DFT results

compound & space group & functional & cell volume per atom [Å³/atom] \\
\hline
NiTa$_{2}$P$_{3}$F$_{3}$ & No. 8 & DFT (LDA) & 15.1 \\